First-principles data

When a shorted capacitor of wurtzite Ga0.67Sc0.33N (0001) between Al-ended RhAl(001) electrodes (8 cation planes thick, ordered alloy with zigzag chains of the rarer cation, CsCl-type RhAl strained to fit the film, abrupt single-domain model, at the interface that the polarization points toward) is calculated with r²SCAN+rVV10 (remark: not checked against measurements), the areal density of contacts from the film's Ga to the electrode's Al is 7.0 per nm², the shortest length of contacts from the film's Ga to the electrode's Al is 2.58 Å, the mean length of contacts from the film's Ga to the electrode's Al is 2.64 Å, the areal density of contacts from the film's Sc to the electrode's Al is 4.7 per nm², the shortest length of contacts from the film's Sc to the electrode's Al is 3.01 Å and the mean length of contacts from the film's Sc to the electrode's Al is 3.16 Å.